Q: What does r2SCAN molecular dynamics give for the recoil ejection of HfCl3 from the surface of initially bare amorphous HfO2, then modified (O replaced by 2 Cl: 5.0 per nm²) (kick along the outward normal to the group HfCl3 as a whole, which has 1 Hf-O and 2 Hf-Cl bonds to the surface and whose Hf lies 1.94 Å below the highest atom, 1.19 nm² cell at 0 K, one trajectory after a recoil of 2.429 eV, the departing fragment being the kicked atoms with any ligands that hung on them, less any that have broken away) (remark: may be off, as the trajectory didn't conserve energy well; a learned potential made the glass)?
A: The rise of the departing fragment at 41.04 fs is 0.50 Å, the rise of the departing fragment at 92.04 fs is 1.01 Å, the rise of the departing fragment at 152.04 fs is 1.51 Å, the rise of the departing fragment at 239.04 fs is 2.00 Å, the rise of the departing fragment at 356.03 fs is 2.51 Å and the rise of the departing fragment at 500.03 fs is 3.01 Å.